Simulation summary

Calculations on C$_{La}$ in hexagonal La$_2$O$_3$ (charge +3, spin 1, about C1 symmetry, nucleus: La with 7 O at 2.32 to 2.70 Å, 2.7 Å from the atom with the most spin) with HSE06 hybrid DFT (remark: a lower, rearranged state exists; not fully relaxed; the isotropic part lacks core polarization) yield a ¹³⁹La isotropic hyperfine coupling constant of -3.67 MHz and an anisotropic HF constant b of ¹³⁹La (defined by A∥ = a + 2b) of 13.5 MHz.